Crystal	Case	Method	Remark	Quadrupole coupling eQVzz/h of ¹²¹Sb [MHz]	Net spin on the atom (in its Voronoi cell) [electrons]
hexagonal La<sub>2</sub>O<sub>3</sub>	antimony on the lanthanum site, charge -1, spin 1/2, about Cs symmetry, nucleus: Sb with 3 O at 2.04 to 2.17 Å, part of the defect and with the most spin	DD-PBE0 on HSE06 geometries	this charge is never the stable one	575	0.466